Simulation summary

[an independent-particle absorption spectrum (r²SCAN, shifted to HSE06's gap)] distorted perovskite strontium hafnium sulfide: electronic contribution to the relative permittivity at the independent-particle level = 6.48, long-wavelength birefringence in the independent-particle approximation = 0.137, long-wavelength refractive index (IPA) = 2.55, polarization-dependent absorption edge shift = 0.38 eV, calculated absorption onset offset E_onset − Eg = 0.98 eV
[a calculation of effective masses (r²SCAN on HSE06's structure, without spin-orbit coupling)] defect chalcopyrite cadmium thioaluminate (I-4, No. 82): direction-averaged hole mass = 2.89 m_e, electron density-of-states effective mass = 0.29 m_e, effective electron mass mn* in the direction of lowest mass = 0.27 m_e, maximum directional electron effective mass = 0.37 m_e, energy separation to the next conduction band at the CBM = 0.64 eV, density of states effective mass of holes mdh = 8.19 m_e
[rev-vdW-DF2] montroydite (mercuric oxide): net magnetic moment μ = 0.00 Bohr magnetons per atom
[r2SCAN] Ca3N (R-3, No. 148) (remark: the magnetic order is undecided): maximum local moment m_max = 0.02 Bohr magnetons, magnetic polarization J = 0.03 T, abs(P(EF)) = 10 %
[a calculation of effective masses (r²SCAN on HSE06's structure, without spin-orbit coupling)] InPSZn (Pmn2_1, No. 31): hole effective mass in the lightest direction = 0.17 m_e, largest principal effective mass of holes = 15.47 m_e, energy separation to the next band at the valence band maximum = 0.95 eV, minimum energy separation to the next conduction band for states near the CBM = 0.85 eV, smallest separation ΔE_min to the next band for near-edge hole states = 0.25 eV, direction-averaged effective mass of electrons or holes, whichever is heavier (r2SCAN) = 0.42 m_e
[HSE06] SrB2C2 (I4/mcm): calculated Eg = 0.85 eV
[r2SCAN] F2INaO (Cmcm, No. 63): r2SCAN electronic dielectric constant = 3.29
[r2SCAN] AgH6LiSr2 (P4/mmm, No. 123): net magnetic moment μ = 0.00 Bohr magnetons per atom
[r2SCAN] MgNd2O6Pt (P2_1/c, No. 14): atomic volume = 12.2 Å3/atom
[r²SCAN+rVV10] Ag3AuI4 (P-43m, No. 215): atomic volume = 34.1 Å3/atom
[r²SCAN+rVV10] CsHgI3 (Pmm2, No. 25): ΔHf = -0.94 eV atom⁻¹
[r²SCAN+rVV10, averaged at 300 K] ZnSb2O4 (I222): direction-averaged hole mass = 1.19 m_e
[r2SCAN] SrCu2P2 (I4/mmm): calculated Eg = 0.00 eV
[r²SCAN+rVV10] CaBiBr2 (R-3m): crystallographic density Dx = 4.91 g/cc, energy relative to competing phases = 31 meV/atom, E_coh = 3.61 eV atom⁻¹
[r2SCAN] LiGa2 (Pmma): ΔHf = -0.26 eV atom⁻¹
[r²SCAN+rVV10] Au2SO4 (gold(I) sulfate) (I4_1/a, No. 88): ΔHf = -0.72 eV atom⁻¹